1. cadmium telluride (CdTe), Sb_Te center: HSE06 hybrid DFT dNN(Sb–Cd) at q = 0 2.75 Å, off-center displacement of Sb (charge state 0) 0.03 Å